Computed values

formula; space group; system; functional; remark; result
intermetallic WMoCuAl5; #123; neutral tungsten antisite on the molybdenum site, 32-atom cell; DFT (r2SCAN); -; DOS within ~0.4 eV of EF 0.127 states/eV per atom
intermetallic SrAg4In8; #12; neutral indium-site vacancy (14-fold site), 26-atom cell; DFT (r2SCAN); -; DOS within ~0.4 eV of EF 0.330 states/eV per atom
rock-salt gallium telluride; #225; iodine incorporated on the tellurium sublattice, 1 in 16; optB88-vdW; -; DOS within ~0.4 eV of EF 0.399 states/eV per atom
intermetallic BaCa2LaNi; #123; neutral calcium antisite on the lanthanum site, 30-atom cell; hybrid DFT (HSE06); -; DOS within ~0.4 eV of EF 0.724 states/eV per atom
intermetallic ZrRh3Zn2; #164; niobium incorporated on the zirconium sublattice, 1 in 6; mTASK; -; DOS within ~0.4 eV of EF 0.313 states/eV per atom
intermetallic NiAu2; #139; palladium incorporated on the gold sublattice, 1 in 18; DFT (r2SCAN); -; "DOS within ~0.4 eV of EF 0.817 states/eV per atom; largest atomic spin magnetic moment 0.801 μ_B"
intermetallic VRu2Ni; #123; -; hybrid DFT (HSE06); -; DOS within ~0.4 eV of EF 0.586 states/eV per atom
intermetallic CaPdIn; #157; lithium incorporated on the palladium sublattice (next to 3 Ca and 6 In), 1 in 9; DFT (LDA); -; DOS within ~0.4 eV of EF 0.496 states/eV per atom
Ir5In3; Cmmm; -; DFT (LDA); -; DOS within ~0.4 eV of EF 0.932 states/eV per atom
magnesium yttrium scandium selenide (MgYSc4Se8); #160; sulfur incorporated on the selenium sublattice (next to 1 Mg and 3 Sc), 1 in 16; DFT (LDA); -; DOS within ~0.4 eV of EF 0.509 states/eV per atom
CrZr2TaC4; Cmmm; neutral Cr vacancy, 32-atom cell; HISS; -; "DOS within ~0.4 eV of EF 0.139 states/eV per atom; spin polarisation near the Fermi level 46.64 %; net magnetic moment of the simulation cell (spin only) 5.984 μ_B; largest atomic spin magnetic moment 2.752 μ_B"
Cu3Ba4O6Se; #229; neutral copper-site vacancy, 28-atom cell; LDA+U; doubtful: the average over energy may be far from the value at the Fermi level itself, and can even change the other way; DOS within ~0.4 eV of EF 0.449 states/eV per atom
zirconium indium nitride (Zr2InN); #194; selenium incorporated on the nitrogen sublattice, 1 in 8; DFT (r2SCAN); -; DOS within ~0.4 eV of EF 0.411 states/eV per atom
hafnium vanadium antimonide (Hf6VSb2); #157; -; DFT (r2SCAN); -; DOS within ~0.4 eV of EF 0.729 states/eV per atom
HfZr2S2Te3Se; Cm; -; rVV10; -; "DOS within ~0.4 eV of EF 0.252 states/eV per atom; energy relative to the composition-weighted average of HfZr2S2Se4 and HfZr2S2Te4 in their Cm forms 5.332 meV/atom"
Ni2Ge; P63/mmc; Fe substituting for Ni (11-fold site), 1 in 24; optB86b-vdW+SOC; -; "DOS within ~0.4 eV of EF 0.586 states/eV per atom; net magnetic moment of the simulation cell (spin only) 1.692 μ_B; largest atomic spin magnetic moment 1.325 μ_B; maximum absolute local orbital moment 0.021 μ_B"
tantalum niobium silicide (Ta2Nb4Si5); #15; neutral silicon-site vacancy (next to 5 Nb, 3 Si and 2 Ta), 44-atom cell; r2SCAN+SOC; -; DOS within ~0.4 eV of EF 0.460 states/eV per atom
intermetallic ScMnAl; #74; -; r2SCAN+rVV10; -; DOS within ~0.4 eV of EF 0.975 states/eV per atom
Ta3Nb5P8; Cm; -; hybrid DFT (HSE06); -; DOS within ~0.4 eV of EF 0.130 states/eV per atom
Zr3TaS8; R-3m; -; r2SCAN+D3(BJ); -; DOS within ~0.4 eV of EF 0.304 states/eV per atom
intermetallic Ba2Au3Sn4Bi; #115; neutral barium-site vacancy, 30-atom cell; optB88-vdW; -; DOS within ~0.4 eV of EF 0.411 states/eV per atom
Ca4Zn3Sn; R-3m; -; BLYP; -; DOS within ~0.4 eV of EF 0.607 states/eV per atom
intermetallic CoNi3Cu4; #99; neutral copper antisite on the cobalt site, 32-atom cell; r2SCAN+rVV10; -; "DOS within ~0.4 eV of EF 0.721 states/eV per atom; spin polarisation near the Fermi level -57.09 %; net magnetic moment of the simulation cell (spin only) 12.72 μ_B; largest atomic spin magnetic moment 2.076 μ_B"
intermetallic Ca4Ir(001) surface; #141; 8.1 Å film; vdW-DF; -; DOS within ~0.4 eV of EF 0.575 states/eV per atom